Crystal; Symmetry; System; Method; Remark; Surface energy [J/m2]; experimental value
VNbN2; P-6m2; (11-20) surface, 8.5 Å film; PET-OMat-S (machine-learned potential); -; 2.55; -
rock-salt LuS (110) surface; Fm3̄m, no. 225; thickness t = 5.6 Å; DFT-PBE; doubtful: it includes the strain energy of another functional's geometry; 1.09; -
Au (111) surface; -; thickness t = 12.0 Å; DFT (LDA); doubtful: it includes the strain energy of another functional's geometry; 1.22; Au (Fm-3m): mean surface energy 1.37 J/m² (in ultra high vacuum or helium)
Mg₄ZnO₅ (010) surface; Immm, no. 71; thickness t = 4.2 Å; MACE-MPA-0 (machine-learned potential); -; 0.73; -
Cu (001) surface; -; thickness t = 7.3 Å; EAM (force field); -; 1.29; Cu (Fm-3m): mean surface energy 1.67 J/m² (near melting point)
Ru (0001) surface; -; thickness t = 8.5 Å; WC; doubtful: it includes the strain energy of another functional's geometry; 3.04; -
beta-NaFeO2-type ZnGeN₂ (100) surface; -; thickness t = 13.8 Å; PBE+D3; doubtful: it includes the strain energy of another functional's geometry; 2.04; -
NaBiSSe (112̄0) surface; R3m, no. 160; thickness t = 4.1 Å; r2SCAN+D4; doubtful: it includes the strain energy of another functional's geometry; 0.37; -
CuPt-ordered InGaAs2; R3m; (11-20) surface, 6.2 Å film; DFT-PBE; -; 0.50; -
ZrSiC₂ (101̄0) surface; P6₃mc, no. 186; thickness t = 5.9 Å; DFT-PBE; -; 1.36; -
MgSnO₃ (001) surface; C2/m, no. 12; thickness t = 6.0 Å; rigid-ion Morse (force field); -; 1.06; -
Al₃Ni (111) surface; Pm3̄m, no. 221; thickness t = 8.9 Å; r2SCAN+rVV10; doubtful: it includes the strain energy of another functional's geometry; 0.93; -
YScAlN₃ (112̄0) surface; P3m1, no. 156; thickness t = 9.5 Å; DFT (LDA); -; 2.25; -
MgZn2O3; Imm2; (010) surface, 19.6 Å film; rigid-ion Morse (force field); -; 1.28; -
KYS₂ (112̄0) surface; R3̄m, no. 166; thickness t = 6.1 Å; SCAN; doubtful: it includes the strain energy of another functional's geometry; 0.87; -
NbO (110) surface; Pm3̄m, no. 221; thickness t = 13.8 Å; DFT-r2SCAN; -; 2.40; -
ZrN (101̄0) surface; P6₃/mmc, no. 194; thickness t = 11.0 Å; DFT-PBE; doubtful: it includes the strain energy of another functional's geometry; 2.21; -
RuCo₃Al₄ (110) surface; P4/mmm, no. 123; thickness t = 6.1 Å; SevenNet-0 (machine-learned potential); -; 2.24; -
Al₅PAs₄ (100) surface; I4̄m2, no. 119; thickness t = 4.0 Å; DFT-PBEsol; -; 0.70; -
TiVSi₄ (010) surface; Amm2, no. 38; thickness t = 5.2 Å; DFT-r2SCAN; -; 2.04; -
SrSnP (100) surface; P4/nmm, no. 129; thickness t = 4.3 Å; DFT-PBEsol; -; 0.73; -
TiClF (112̄0) surface; P6₃/mmc, no. 194; thickness t = 6.1 Å; SevenNet-0 (machine-learned potential); -; -0.12; -
NbAlN₂ (112̄0) surface; P3̄m1, no. 164; thickness t = 4.3 Å; MACE-MPA-0 (machine-learned potential); -; 2.19; -
PdZn; R-3m; (11-20) surface, 8.5 Å film; DFT (LDA); -; 1.70; -